Calculated properties

Crystal; Symmetry; Theory; Result
Ba3CaRe2N6; #164; DFT-r2SCAN; "electron mass (in the ab plane) 1.2 m_e; electron mass (along c) 1.5 m_e"
Gd2MoO6; I41/acd; DFT-r2SCAN; electron mass (in the ab plane) 2.5 m_e
TlCdBr2F; #11; r²SCAN+rVV10; "electron mass (along b) 0.37 m_e; electron mass (along c) 0.41 m_e; electron mass (normal to the bc plane) 6.2 m_e"
TlCuPaS3; #63; DFT-r2SCAN; "electron mass (along a) 4.2 m_e; electron mass (along b) 5.5 m_e; electron mass (along c) 13 m_e"
Ba5WN5; #12; r²SCAN+rVV10; "electron mass (at 5° from the normal to the bc plane) 1.5 m_e; electron mass (along b) 2.0 m_e; electron mass (at 5° from c) 3.6 m_e"
C2H12F5N6Sb; #12; r²SCAN+rVV10; "electron mass (at 4° from c) 0.90 m_e; electron mass (along b) 1.1 m_e; electron mass (at 4° from the normal to the bc plane) 3.9 m_e"
BaLaAgTeS2; Cmcm; r²SCAN+rVV10; "electron mass (along a) 0.47 m_e; electron mass (along c) 1.1 m_e; electron mass (along b) 2.7 m_e"
KHg2AlS4; #23; r²SCAN+rVV10; "electron mass (along a) 0.20 m_e; electron mass (along b) 0.30 m_e; electron mass (along c) 0.48 m_e"
Rb2AgNbO4; #82; DFT-r2SCAN; "electron mass (in the ab plane) 0.70 m_e; electron mass (along c) 0.74 m_e"
Rb2WI6; #87; r²SCAN+U+rVV10; electron mass (in the ab plane) 1.8 m_e
EuAt2; #164; r²SCAN+rVV10; electron mass (in the ab plane) 0.47 m_e
K2PuO2F4; #12; DFT-r2SCAN; electron mass (along b) 16 m_e
CsDy2Cu3S5; Cmcm; DFT-r2SCAN; "electron mass (along a) 0.31 m_e; electron mass (along c) 2.1 m_e; electron mass (along b) 2.8 m_e"
AgCdGaTe3; #8; r²SCAN+rVV10; "electron mass (along b) 0.062 m_e; electron mass (at 11° from c) 0.10 m_e; electron mass (at 11° from the normal to the bc plane) 0.11 m_e"
Ag3RuO4; #91; DFT-r2SCAN; "electron mass (in the ab plane) 2.8 m_e; electron mass (along c) 1.0 m_e"
BaTh2NpN5; #71; DFT-r2SCAN; "electron mass (along c) 0.27 m_e; electron mass (along b) 1.1 m_e; electron mass (along a) 1.2 m_e"